Computed values

compound & space group & system & functional & remark & quadrupole coupling eQVzz/h of ⁵¹V [MHz] \\
\hline
4H-silicon carbide & - & As replacing Si next to vanadium replacing Si, 4H polytype, charge 0, spin 1, on the hexagonal site of Si and the quasi-cubic site of Si, about Cs symmetry, nucleus: V with 4 C at 2.01 to 2.07 Å, part of the defect and with the most spin & r2SCAN on HSE06 geometries & not checked against measurements & -0.67 \\
rutile germanium dioxide & P4$_{2}$/mnm, No. 136 & vanadium replacing Ge, charge -1, spin 1, about D2h symmetry, nucleus: V with 6 O at 1.97 Å, part of the defect and with the most spin & DD-PBE0 on HSE06 geometries & not checked against measurements & 10.1 \\
anatase TiO2 & I41/amd & vanadium (V, which isn't a vacancy) on Ti's site, charge -1, spin 1, about C2v symmetry, nucleus: V with 6 O at 1.93 to 2.07 Å, part of the defect and with the most spin & r2SCAN on HSE06 geometries & not checked against measurements & 7.36 \\
diamond-cubic germanium & Fd$\bar{3}$m, No. 227 & vanadium substitutional, at the measured lattice, charge -1, spin 1, about Td symmetry, nucleus: V with 4 Ge at 2.46 to 2.47 Å, part of the defect and with the most spin & DD-PBE0 on HSE06 geometries & not checked against measurements & 0.00 \\